Within PET-MAD-S 1.6 (machine-learned potential), cubic Laves phase Au2Na is found to have a longitudinal speed of sound in a polycrystal of 3.128 km/s, a transverse speed of sound in a polycrystal of 1.557 km/s and an elastic Debye temperature of 190.7 K.
Within SevenNet-0 (machine-learned potential), cubic GeSe is found to have a longitudinal speed of sound in a polycrystal of 4.605 km/s, a transverse speed of sound in a polycrystal of 2.688 km/s and an elastic Debye temperature of 311.4 K.
Within AM05, B1 InN is found to have a longitudinal speed of sound in a polycrystal of 6.065 km/s, a transverse speed of sound in a polycrystal of 3.458 km/s and an elastic Debye temperature of 492.4 K. In the lab, InN (P63mc) shows a Debye temperature of 660 K (298 K).
Within SevenNet-l3i5 (machine-learned potential), ErS (Fm-3m) (remark: not the ground state) is found to have a longitudinal speed of sound in a polycrystal of 4.246 km/s, a transverse speed of sound in a polycrystal of 2.031 km/s and an elastic Debye temperature of 248.8 K.
Sc3GaGe (Pm-3m) was studied in PBE, where its longitudinal speed of sound in a polycrystal equals 5.403 km/s, its transverse speed of sound in a polycrystal equals 3.165 km/s and its elastic Debye temperature equals 356.3 K.
galena (PbS) (Fm-3m) was studied in revPBE, where its longitudinal speed of sound in a polycrystal equals 3.495 km/s, its transverse speed of sound in a polycrystal equals 2.008 km/s and its elastic Debye temperature equals 219.4 K. Experimentally, PbS (Fm-3m) has a longitudinal speed of sound of 3460 m/s (NaCl type), a transverse speed of sound of 1910 m/s, or 1.91 km/s (NaCl type) and a Debye temperature of 229 K (from elastic constants).
rock-salt LaP (Fm-3m) was studied in r2SCAN, where its longitudinal speed of sound in a polycrystal equals 5.272 km/s, its transverse speed of sound in a polycrystal equals 3.082 km/s and its elastic Debye temperature equals 335.5 K.
Within EAM (force field), CsCl-type FeTi is found to have a longitudinal speed of sound in a polycrystal of 5.930 km/s, a transverse speed of sound in a polycrystal of 3.014 km/s and an elastic Debye temperature of 416.6 K. Experimentally, it has a Debye temperature of 529 K (CsCl type, Mossbauer lattice temperature from 78-295 K slope, bare Fe atom mass assumed, 57Fe Mossbauer recoil-free fraction).
Within PBE, L12 Au3Ni (Pm-3m, #221) is found to have a longitudinal speed of sound in a polycrystal of 3.224 km/s, a transverse speed of sound in a polycrystal of 1.091 km/s and an elastic Debye temperature of 145.5 K.
GaPbTi6 (Pm-3, #200) was studied in MACE-MPA-0 (machine-learned potential), where its longitudinal speed of sound in a polycrystal equals 4.852 km/s, its transverse speed of sound in a polycrystal equals 2.451 km/s and its elastic Debye temperature equals 315.9 K.
Within PET-OMat-S (machine-learned potential), B2 RuZr is found to have a longitudinal speed of sound in a polycrystal of 5.619 km/s, a transverse speed of sound in a polycrystal of 2.977 km/s and an elastic Debye temperature of 381.6 K.
Within WC, cubic antiperovskite Ca3OPb (remark: doubtful) is found to have a longitudinal speed of sound in a polycrystal of 4.758 km/s, a transverse speed of sound in a polycrystal of 2.932 km/s and an elastic Debye temperature of 342.7 K.
ordered Ba0.5Sr0.5ZrO3 (Fm-3m, #225) was studied in PET-OMat-S (machine-learned potential), where its longitudinal speed of sound in a polycrystal equals 6.942 km/s, its transverse speed of sound in a polycrystal equals 4.017 km/s and its elastic Debye temperature equals 539.9 K.
Ca3GeSe4 (Pm-3m, #221) was studied in PET-MAD-S 1.6 (machine-learned potential), where its longitudinal speed of sound in a polycrystal equals 4.819 km/s, its transverse speed of sound in a polycrystal equals 2.844 km/s and its elastic Debye temperature equals 318.6 K.
Within SevenNet-l3i5 (machine-learned potential), rock-salt LaSe is found to have a longitudinal speed of sound in a polycrystal of 4.218 km/s, a transverse speed of sound in a polycrystal of 2.117 km/s and an elastic Debye temperature of 231.6 K. As measured, it has a Debye temperature of 231 K (NaCl type, calorimetric, from specific heat at helium temperatures).
Within PBE, β-HgS (F-43m) is found to have a longitudinal speed of sound in a polycrystal of 3.162 km/s, a transverse speed of sound in a polycrystal of 1.472 km/s and an elastic Debye temperature of 164.4 K. When HgS (cinnabar, P3121) is measured, the longitudinal speed of sound is 2.4 km/s and the transverse speed of sound is 1.27 km/s. When HgS (phase not stated) is measured, the Debye temperature is 152 K (calorimetric, extrapolated to 0 K).